r²SCAN+rVV10 gives a free-standing (101) film of 8 cation layers cut from polar orthorhombic (Pca21) HfO2 (polar axis c, with 5 H2O taken up on each face per 36 Å² cell) (remark: not checked against measurements; it may have no barrier to the lower form; only metastable) an effective coordination number in cation layer 1 (counted from the polarization's positive face) of 6.6, an effective coordination number in cation layer 2 (counted from the polarization's positive face) of 6.6, an effective coordination number in cation layer 3 (counted from the polarization's positive face) of 6.7, an effective coordination number in cation layer 4 (counted from the polarization's positive face) of 6.5, an effective coordination number in cation layer 5 (counted from the polarization's positive face) of 6.6 and an effective coordination number in cation layer 6 (counted from the polarization's positive face) of 6.5.

r²SCAN+rVV10 gives a freestanding ZrO2 membrane with (010) faces and 6 cation layers, derived from the monoclinic P21/c polymorph (H2O adsorbed on both faces, 2 per 27 Å² on each) (remark: not checked against measurements; sensitive to the arrangement of H) an effective coordination number in cation layer 1 (counted from the face with the higher vacuum level) of 6.9, an effective coordination number in cation layer 2 (counted from the face with the higher vacuum level) of 6.7, an effective coordination number in cation layer 3 (counted from the face with the higher vacuum level) of 6.7, an effective coordination number in cation layer 4 (counted from the face with the higher vacuum level) of 6.7, an effective coordination number in cation layer 5 (counted from the face with the higher vacuum level) of 6.7 and an effective coordination number in cation layer 6 (counted from the face with the higher vacuum level) of 6.8.

r²SCAN+rVV10 predicts that free-standing TiO2(001) (α-PbO2-type parent phase, Pbcn, No. 60, thickness of 6 cation layers) (pristine surface, indexed using lattice parameters 4.5, 5.5 and 4.9 Å) (remark: not checked against measurements) has an effective coordination number in cation layer 1 (counted from the surface, mean of both faces) of 4.3, an effective coordination number in cation layer 2 (counted from the surface, mean of both faces) of 5.5 and an effective coordination number in cation layer 3 (counted from the surface, mean of both faces) of 5.5.

r²SCAN+rVV10 gives a freestanding (112)-oriented tetragonal Hf0.5Zr0.5O2 (P42/nmc) thin film with a thickness of 8 cation layers (indices based on a 3.6 × 3.6 × 5.2 Å unit cell, alternating Hf/Zr layers, 2 substitution(s) of 2 F for one O per 37 Å² on each side) (remark: not checked against measurements) an effective coordination number in cation layer 1 (counted from the surface, mean of both faces) of 5.3, an effective coordination number in cation layer 2 (counted from the surface, mean of both faces) of 6.5, an effective coordination number in cation layer 3 (counted from the surface, mean of both faces) of 6.0 and an effective coordination number in cation layer 4 (counted from the surface, mean of both faces) of 6.2.

r²SCAN+rVV10 predicts that a substrate-free film of 6 cation layers cut parallel to (0001) from a wurtzite-type AlN crystal (P63mc) (2 by 2 cell, the positive face taking up 2 F⁻ and the negative face the same number of H⁺ for every 33 Å²) (remark: not checked against measurements) has an effective coordination number in cation layer 1 (counted from the polarization's positive face) of 3.4, an effective coordination number in cation layer 2 (counted from the polarization's positive face) of 3.9, an effective coordination number in cation layer 3 (counted from the polarization's positive face) of 3.9, an effective coordination number in cation layer 4 (counted from the polarization's positive face) of 3.9, an effective coordination number in cation layer 5 (counted from the polarization's positive face) of 3.9 and an effective coordination number in cation layer 6 (counted from the polarization's positive face) of 3.8.

r²SCAN+rVV10 predicts that a free-standing (0001) film of 10 cation layers cut from wurtzite (P63mc) ZnO (bare) (remark: not checked against measurements; the relaxation didn't fully converge) has an effective coordination number in cation layer 1 (counted from the polarization's positive face) of 3.0, an effective coordination number in cation layer 2 (counted from the polarization's positive face) of 3.9, an effective coordination number in cation layer 3 (counted from the polarization's positive face) of 4.0, an effective coordination number in cation layer 4 (counted from the polarization's positive face) of 4.0, an effective coordination number in cation layer 5 (counted from the polarization's positive face) of 4.0 and an effective coordination number in cation layer 6 (counted from the polarization's positive face) of 4.0.